Calculated properties

We ran r2SCAN+rVV10 on rutile TiO2 with 2 Zr for Ti in 8 formula units (one quasi-random cell, stress-free, space group P1, the ideal rutile cell's axes a ≤ b) (remark: not checked against measurements; the cell is polar, so this may be a frozen ferroelectric's response; undoped rutile TiO2 comes out much too soft; includes local shifts around the defects) and found that its ionic polarization calculated from formal charges is 9.7 μC cm⁻².
We ran DFT-PBEsol on the band of the Ge-H stretch of GeH bonded to Ge and two Si (one mode per cell) at the reacting site after the step SiH3CH3(g) → SiH2CH3* + H* (at the two atoms of one dimer (bare Ge and bare Ge)) on Si(001)-2×1 with all other surface sites capped by H (lateral cell size 2.4 nm²) (remark: the product may have lower forms) and found that its average interatomic distance in the bonds that stretch is 1.547 Å.
We ran r2SCAN+rVV10 on interstitial C at the coincidence interface of C54 TiSi2(001) with two sheets of graphene (one solute atom per 0.59 nm², matched at 1:4 surface cells, rotated by 0.1°, graphene strained by -2.8% and -3.4%, with a the shortest axis and c the longest) (remark: the same calculation in r2SCAN missed its lab check; an idealized interface, with no sites tried inside the graphene; may not be fully relaxed) and found that its Rice–Wang ΔW_sep per solute atom (solute on the graphene fracture surface, < 0 if embrittling) is 6.06 eV and its change in the work of separation per area (solute on the graphene fracture surface) is 1.65 J/m².
We ran r2SCAN+rVV10 on a surface W atom (bonded to H and 10 W, and to S of the adsorbate; 0.1 Å above the adsorbate-free surface's top heavy atom) beside reacted HexSH (split into C6H13S (on W) and H (on W)) on bare (110)-oriented tungsten surface (adsorbed at an areal density of 0.88/nm²) (remark: other products may be lower) and found that its length of the W–H bond is 2.03 Å, its shortest W-W bond distance is 2.70 Å, its largest bonded W–W distance is 3.19 Å and its substrate–adsorbate bond distance d(W–S) is 2.44 Å.